First-principles data

- CH₃NH on Ru(101̄5): rev-vdW-DF2 d_min(N–Ru), adsorbate N to surface Ru 2.10 Å, intramolecular C–H bond length of the adsorbed species 1.10 Å, intramolecular C–N bond length of the adsorbed species 1.47 Å, intramolecular N–H bond length of the adsorbed species 1.02 Å
- 1,2,4-triazole adsorbed on bare RuO2(110), coverage 0.85 per nm², intact: r²SCAN+rVV10 (remark: the slab's magnetism is unchecked; the slab's magnetism is probably much exaggerated) d_min(N_ads-Ru_surf) 2.12 Å, minimum H-bond length, adsorbate N-H···O (H···acceptor distance) 1.55 Å, maximum change in N–H bond length upon adsorption 0.049 Å, maximum change in C–N bond length upon adsorption -0.018 Å, largest Δd(N-N) on adsorption 0.003 Å
- NMe3 adsorbed on bare RuAl(110), coverage 1.00 per nm², intact: r²SCAN+rVV10 d_min(N_ads-Ru_surf) 2.34 Å, maximum change in C–N bond length upon adsorption 0.030 Å